## VRb3S4 [I-43m]
G0W0 from HSE06 results
minimum direct energy gap Eg from HSE06-based G₀W₀: 3.46 eV
Eg^dir − Eg (HSE06+G0W0): 0.00 eV

## Mn3Ti2Zr3 [R3m]
r2SCAN results
magnetic moment: 0.18 μ_B/atom

## HfNiSe4 [P2]
r2SCAN+rVV10 results
volumetric mass density: 7.08 g/cc
energy relative to competing phases: 56 meV atom⁻¹
cohesive energy of the solid: 4.62 eV/atom

## ZnPd5CoS2 [I-4m2]
PBEsol results
calculated Eg: 0.00 eV

## orthorhombic-I HfO2
r2SCAN results
calculated Eg: 4.83 eV
measured: HfO2 (monoclinic, P21/c): band gap 5.8 eV

## Cu2MoO3 [Pm]
r2SCAN results
magnetic moment: 0.00 μ_B/atom

## MoGaYO6 [P2_1]
r2SCAN results
magnetic moment: 0.00 μ_B/atom

## PmS2 [P2_1/c]
r2SCAN results
volumetric mass density: 5.34 g/cc
energy relative to competing phases: -31 meV atom⁻¹

## Al4FeTi [P4/mmm]
a learned potential, on a structure that the potential relaxed and DFT didn't results
MLIP-relaxed volume (no DFT relaxation): 14.41 Å^3/atom
formation energy from a machine-learning potential on its own relaxed structure without DFT relaxation: -0.320 eV/atom
MLP-predicted formation energy with respect to competing phases for a structure relaxed by the MLP only, without DFT: 46 meV atom⁻¹

## MoAlYN4 [I222]
r2SCAN results
formation energy: -0.81 eV/atom

## Re3Ti5Sr6Ba2O24 [P4/mmm]
r2SCAN+U results
magnetic moment: 0.00 μ_B/atom

## TlPb2BiO4 [Pmn21], carriers: holes
HSE06 with spin-orbit coupling where it matters, at 300 K results
valence-band DOS effective mass md* from HSE06: 5.60 m₀